a Si dangling bond (backed by three N) near the interface of Si3N4 on GaN(1-100), 4.5 Å into the amorphous Si3N4 from interface 1, total charge 0, reaction: Si• + H2 → Si-H + H | r2SCAN + harmonic transition-state theory (remark: one path at one site in one model; the released atom ends up bonded, not free; only H's modes are counted; no tunnelling; not checked against measurements) | kinetic isotope effect on the forward rate, hydrogen over deuterium (at 125 °C) 5.1 | kinetic isotope effect on the forward rate, hydrogen over deuterium (at 400 °C) 2.9
Si_3≡C• defect near the interface of SiO2 on the polar faces of 4H-SiC, 0.8 Å into the 4H-SiC from interface 2, the C face, (000-1), of 4H-SiC against SiO2, total charge -1, reaction: C-H + H in a bond of the channel → bare C + H2 | r2SCAN + harmonic transition-state theory (remark: one path at one site in one model; the bonds that change differ from those named; more than one step, with one saddle converged; only one step of a longer route, starting from an intermediate; the bond breaks after this top; only H's modes are counted, with one too many at the saddle; no tunnelling; the same calculation in HSE06 missed its lab check) | kinetic isotope effect on the forward rate, hydrogen over deuterium (at 125 °C) 3.0 | kinetic isotope effect on the forward rate, hydrogen over deuterium (at 400 °C) 1.7 | kinetic isotope effect on the reverse rate, hydrogen over deuterium (at 125 °C) 0.8 | kinetic isotope effect on the reverse rate, hydrogen over deuterium (at 400 °C) 1.1